Simulation summary

At the PBEsol ΔSCF on r2SCAN+rVV10 geometries level, a C atom (in CHO2; bonded to H and 2 O, and to 2 Ti of the surface) of reacted HCOOH (split into CHO2 (on Ti) and H (on Ti)) on bare (0001)-oriented titanium surface (0.84 nm⁻² coverage) (remark: its lab check passed, but had no case like this; other products may be lower) shows a C 1s binding energy (referenced to the Fermi level, calibrated to one measured line) of 286.97 eV.
At the ωB97M-V//ωB97X-D3(BJ) level, the gas-phase dissociative electron attachment e⁻ + NbPhF4 → NbPhF3⁻ + F (remark: not checked against measurements; a ground state's spin is unsure) shows a thermodynamic energy threshold E_thr at 0 K of 3.96 eV.
According to DFT-r2SCAN, a complex of substitutional Zn and an interstitial C atom in Si (total spin moment of 1 μB in the -1 charge state and 0 μB in the -2 charge state, with a metastable structure in the -1 charge state) (remark: the same atoms are lower as another defect; such energies were too low in their lab check) has an E_opt (vertical), electron photoionization to the conduction band from charge -2 of 0.08 eV and a vertical transition energy for radiative hole capture, initial charge state -2 of 0.69 eV.
According to r2SCAN with a full core hole, an O atom (neighbours Ga at 1.83 Å (which has 5 O), Ga at 1.93 Å (6 O), Zn at 2.10 Å (4 O), Ga at 2.12 Å (5 O); 3.88 Å from the defect) at an O vacancy (charge +2; the missing O was bonded to 1 In, 1 Ga and 1 Zn; nearest metals Zn at 2.2 Å, In at 2.4 Å, Ga at 2.7 Å, Ga at 3.2 Å and Ga at 3.8 Å) in a-In–Ga–Zn–O with cation ratio In:Ga:Zn = 1:4:1 (broadened by 1 eV, energy scale aligned to the experimental peak of ZnO) (remark: not checked against measurements; a learned potential made the glass) has a cross section at the 1st of 3 maxima in the O K-edge NEXAFS spectrum of 1.12 Mb, a σ_peak (O K-edge, 2nd of 3 peaks) of 0.75 Mb and an absolute height of the 3rd of 3 oxygen K-edge absorption peaks of 0.58 Mb.
At the DD-r2SCAN level, Sc on Si's site in 3C-SiC (space group F-43m) (net spin 1 μB at charge 0 and 0 μB at charge -1) (remark: from an extrapolated curve; such barriers missed their lab check, and real ones can be far lower) shows a classical hole capture barrier at charge -1 from the configuration coordinate diagram of 0.07 eV.
At the PBEsol ΔSCF on r2SCAN+rVV10 geometries level, a C atom (in C4H8O; bonded to 2 H and 2 C; one of 2 alike) of reacted butanal (turned into C4H9O2 (with OH from the slab, on Ti)) on hydroxylated anatase TiO2(001) slab with 4.7 terminally bound OH per nm² of surface (0.78 nm⁻² coverage) (remark: not checked against measurements; the real surface's full reconstruction is left out; other products may be lower) shows a core-level C 1s binding-energy shift (relative to C bonded to 2 H and 2 C in gaseous butanal, a mean over 2 such atoms) of -1.02 eV.
At the r2SCAN with semicore states level, an O atom (bonded to 1 In, 2 Ga and 1 Zn at 1.89 to 2.14 Å) in amorphous In-Ga-Zn oxide (In:Ga:Zn = 3:2:1) (defect-free, quenched sample 5) (remark: such values missed their lab check; a learned potential made the glass) shows an oxygen-17 quadrupolar coupling C_Q of 2.84 MHz.
According to r2SCAN on r2SCAN+rVV10 geometries, a Sn atom (bonded to 4 N, and to O of the surface) of intact adsorbed Sn(NMe2)4 on hydroxylated (-111) surface of monoclinic ZrO2 with 4.5 bridging OH groups per nm² (0.75 nm⁻² coverage) (remark: a bond of the surface opens) has a ground-state Bader charge of Sn of 2.18 e, a QTAIM charge of Sn in the presence of the core hole, including the hole's charge of 2.37 e and an adsorbate Bader electron gain in the core-hole state (overstates charge transfer) of 0.20.
At the r2SCAN+rVV10 level, La- and Ta-codoped o-HfO2 (Pca2₁), La at 6.25% and Ta at 6.25% of the cation sublattice (-2% biaxially strained (001) film, disorder represented by a single Hf28La2Ta2O64 SQS, concerted polarization flip along the tetragonal pathway) shows a volume per cation at the transition state of 32.84 Å3 and a calculated band-gap energy (at the transition state) of 4.3 eV.
According to r2SCAN+rVV10, an orthorhombic (Pca2_1) Hf0.5Zr0.5O2(001) ferroelectric capacitor with Ni(111) electrodes at zero bias (thickness: 8 cation planes, alloy: ordered, electrodes: fcc Ni strained to the film, model: abrupt single-domain, P reference: cubic fluorite, plane numbering: along P) (remark: not checked against measurements) has an out-of-plane polar cation–anion displacement in cation layer 2 of 0.31 Å, an out-of-plane polar cation–anion displacement in cation layer 3 of 0.32 Å, an out-of-plane polar cation–anion displacement in cation layer 4 of 0.32 Å, an out-of-plane polar cation–anion displacement in cation layer 5 of 0.32 Å, an out-of-plane polar cation–anion displacement in cation layer 6 of 0.33 Å and an out-of-plane polar cation–anion displacement in cation layer 7 of 0.35 Å.
At the DFT-HSE06 level, Se on S's site beside a vacancy of S across the layer in free-standing monolayer 2H-MoS2 (remark: not checked against measurements) shows an E_form of the neutral defect relative to elemental solid Se and α-S of 3.31 eV.
According to DFT-PBEsol, perovskite CaTiO3 with 1 Ba for Ca and 1 Hf for Ti in 8 formula units (one quasi-random cell, stress-free, space group P1) (remark: not checked against measurements) has a maximum zone-center optical frequency ω_max for the 40-atom cell excluding LO-TO splitting of 811 cm-1.
At the LAK on r2SCAN geometries level, a Zn atom (bonded to 4 O at 1.90 to 2.02 Å) (the lower in coupling of 2 such) in In-Zn-O in the amorphous phase (In:Zn at. ratio 2:1) (melt-quench model no. 8, without defects) (remark: such values missed their lab check; a learned potential made the glass; the sign means little, as η is near 1) shows a ⁶⁷Zn quadrupolar coupling constant C_Q of -19.8 MHz.
According to ωB97X-D3(BJ), the gas-phase formation of MoH2(O)2 and SiH3F from MoH(O)2F and SiH4 via ligand exchange has a ΔS‡ (298 K, 1 bar, singlet path, vs. separated reactants) of -144.5 J/(mol K) and a zero-point energy of the singlet transition state relative to the separated reactants of 8.3 kJ mol⁻¹.
According to PBEsol on HSE06 geometries, Ga on Al's site next to a vacancy of O in θ-Al2O3 (space group C2/m) (charge -1, spin 1/2, on the Al site with 4 O at a mean 1.77 Å and the O site with 3 Al at a mean 1.79 Å, about C1 symmetry, nucleus: Ga with 3 O at 1.91 to 1.99 Å and 1 Al at 2.42 Å, part of the defect, 3.11 Å from the atom with the most spin) has a ⁶⁹Ga quadrupole coupling constant of -42.8 MHz and a Voronoi spin population of the atom of 0.164 electrons.
According to DD-RSH-CAM, Nb replacing Al in ordered Ga0.75Al0.25P (space group P-43m) (alloy with ordered site occupancies) has a dNN(Nb–P) at q = -1 of 2.44 Å and a Nb dopant offset from the lattice site at q = -1 of 0.14 Å.